{"compound": "hafnium ditelluride (HfTe2)", "space_group": "P-3m1, no. 164", "method": "DFT (LDA)", "near-Fermi-level density of states (DOS, window half-width ≈ 0.4 eV) [states/eV per atom]": 0.302}
{"compound": "Ga5N2PSb2", "space_group": "Cm, no. 8", "method": "optB88-vdW", "near-Fermi-level density of states (DOS, window half-width ≈ 0.4 eV) [states/eV per atom]": 0.164}
{"compound": "ZrTi2TaSi8", "space_group": "Pmm2", "system": "Sb substituting for Si (site 4 of 8), 6.25% Sb", "method": "DFT-PBEsol", "near-Fermi-level density of states (DOS, window half-width ≈ 0.4 eV) [states/eV per atom]": 0.403}
{"compound": "LaPtIn", "space_group": "P-62m", "method": "DFT (LDA)", "near-Fermi-level density of states (DOS, window half-width ≈ 0.4 eV) [states/eV per atom]": 0.672}
{"compound": "Au2Bi", "space_group": "Fd-3m, no. 227", "method": "DFT-PBEsol", "remark": "doubtful", "near-Fermi-level density of states (DOS, window half-width ≈ 0.4 eV) [states/eV per atom]": 0.217}
{"compound": "AlB2-type titanium diboride", "system": "neutral V_Ti center, periodic cell with 24 atoms", "method": "DFT-PBE", "near-Fermi-level density of states (DOS, window half-width ≈ 0.4 eV) [states/eV per atom]": 0.198}
{"compound": "TaV2N3", "space_group": "P-6m2, no. 187", "system": "O_N center (next to 6 V), 16.7% O doping", "method": "DFT-PBEsol", "near-Fermi-level density of states (DOS, window half-width ≈ 0.4 eV) [states/eV per atom]": 0.274}
{"compound": "ZrTa2Nb3N6", "space_group": "Cm", "system": "neutral Zr-on-Ta antisite (site 1 of 2), 36-atom cell", "method": "AM05", "near-Fermi-level density of states (DOS, window half-width ≈ 0.4 eV) [states/eV per atom]": 0.288}